DFT results

Pt₄S₃O (I4̄2m, #121) / rSCAN (remark: doubtful: it includes the strain energy of another functional's geometry) / mixing energy relative to PtS and PtO in the P42/mmc structure: 17.91 meV per atom